First-principles data

low-density amorphous InGaZnO4 (4.75 g/cm³), O atom (neighbours Zn at 1.98 Å (which has 4 O), In at 2.10 Å (4 O), Zn at 2.11 Å (4 O), In at 2.17 Å (5 O); 2.49 Å from the defect) at an O vacancy (charge +2; the missing O was bonded to 1 In, 1 Ga and 1 Zn; nearest metals Ga at 2.1 Å, In at 2.5 Å, Zn at 2.5 Å, In at 3.3 Å and Ga at 3.4 Å), broadening width 1 eV, energies corrected to reproduce the experimental peak in ZnO / r2SCAN with a full core hole (remark: not checked against measurements; a learned potential made the glass) / O K-edge XAS peak cross-section (1st of 3 peaks) 1.19 Mb / O K-edge XAS peak cross-section (peak 2 of 3) 0.68 Mb / O K-edge absorption cross section at the 3rd of 3 peaks 0.47 Mb
amorphous InZnO_x (In/Zn = 2/1), O atom (neighbours Zn at 1.93 Å (which has 4 O), Zn at 2.02 Å (4 O), Zn at 2.06 Å (4 O), In at 2.14 Å (5 O)), quenched, defect-free, sample ID 8, 1 eV broadening applied, energy calibrant: measured ZnO peak / LAK with a full core hole on r2SCAN geometries (remark: not checked against measurements; a learned potential made the glass) / O K-edge XAS peak cross-section (1st of 2 peaks) 1.27 Mb / O K-edge XAS peak cross-section (peak 2 of 2) 0.41 Mb